Task: estimate the LAK + Landauer transport result for Mg in fcc Ir (at the Σ3 (111)[1-10] coherent twin STGB) (substitutional at Ir site, 3.12 solute atoms/nm²) (remark: the same calculation in r2SCAN missed its lab check on pure metals' clean boundaries; may not be converged).
Answer: solute-induced increase in specific grain boundary resistance 0.296 fΩ m², specific resistance 0.395 fΩ m², 1 − T̄ (T̄ = mean electron transmission probability) 42.3 % and Landauer conductance per unit area 1.071 ×10¹⁵ S/m²

Q: What does PBEsol + Landauer transport give for the Zn-decorated Σ5 (210)[001] symmetric tilt grain boundary in bcc W (substitutional at W site, 1.11 solute atoms/nm²) (remark: the same calculation in r2SCAN missed its lab check on pure metals' clean boundaries; may not be converged)?
A: The solute-induced increase in specific grain boundary resistance is 0.060 fΩ m², the specific resistance is 1.39 fΩ m², the 1 − T̄ (T̄ = mean electron transmission probability) is 56.5 % and the Landauer conductance per unit area is 0.4066 ×10¹⁵ S/m².